Simulation summary

We ran r²SCAN on Pt15IrSe16 (space group Fmmm) and found that its modulus of elasticity in shear is 25 GPa and its Young's modulus of elasticity is 71 GPa.
We ran r²SCAN+U on CaCu3O4 (space group Pm-3n) and found that its modulus of elasticity in shear is 70 GPa and its Young's modulus of elasticity is 184 GPa.